{"compound": "Tl2CoF4", "space_group": "C2/m", "method": "r²SCAN+U", "nearest-neighbour Co–F distance [Å]": 2.02, "nearest-neighbour Tl–F distance [Å]": 2.71}
{"compound": "WOI3", "space_group": "P42/mnm", "method": "r²SCAN+U+rVV10", "nearest-neighbour W–O distance [Å]": 1.89, "nearest-neighbour W–I distance [Å]": 2.68}
{"compound": "Hf2TaGa2", "space_group": "P4/mbm", "method": "DFT (r2SCAN)", "shortest Ga–Ga bond length [Å]": 2.50, "nearest-neighbour Hf–Ga distance [Å]": 2.69, "nearest-neighbour Ta–Ga distance [Å]": 2.79}
{"compound": "Mg8RuIn2", "space_group": "Immm", "method": "DFT (r2SCAN)", "nearest-neighbour Mg–Ru distance [Å]": 2.64, "shortest Mg–Mg bond length [Å]": 2.91, "nearest-neighbour Mg–In distance [Å]": 2.97}
{"compound": "Sm2SeO6", "space_group": "P21/c", "method": "DFT (r2SCAN)", "nearest-neighbour Se–O distance [Å]": 1.78, "nearest-neighbour Sm–O distance [Å]": 2.35}
{"compound": "NiPd12Cu3", "space_group": "P4/mmm", "method": "DFT (r2SCAN)", "nearest-neighbour Ni–Pd distance [Å]": 2.70, "shortest Pd–Pd bond length [Å]": 2.70, "nearest-neighbour Pd–Cu distance [Å]": 2.71}
{"compound": "AcSBr", "space_group": "P21/c", "method": "r²SCAN+rVV10", "nearest-neighbour Ac–S distance [Å]": 2.93, "nearest-neighbour Ac–Br distance [Å]": 3.16}
{"compound": "CsRbZnF5", "space_group": "Pmmm", "method": "DFT (r2SCAN)", "nearest-neighbour Zn–F distance [Å]": 1.88, "nearest-neighbour Rb–F distance [Å]": 2.95, "nearest-neighbour Cs–F distance [Å]": 3.10}
{"compound": "NbWRh6", "space_group": "P-6m2", "method": "DFT (r2SCAN)", "shortest Rh–Rh bond length [Å]": 2.69, "nearest-neighbour W–Rh distance [Å]": 2.70, "nearest-neighbour Nb–Rh distance [Å]": 2.71}
{"compound": "Y3Pd4In4", "space_group": "Immm", "method": "DFT (r2SCAN)", "nearest-neighbour Pd–In distance [Å]": 2.70, "nearest-neighbour Y–Pd distance [Å]": 3.04}
{"compound": "YMg2AgAu4", "space_group": "R-3m", "method": "DFT (r2SCAN)", "nearest-neighbour Mg–Au distance [Å]": 2.75, "nearest-neighbour Ag–Au distance [Å]": 2.79, "nearest-neighbour Y–Au distance [Å]": 3.02}
{"compound": "Ba3Pt4In2", "space_group": "C2/m", "method": "DFT (r2SCAN)", "nearest-neighbour Pt–In distance [Å]": 2.73, "nearest-neighbour Ba–Pt distance [Å]": 3.15}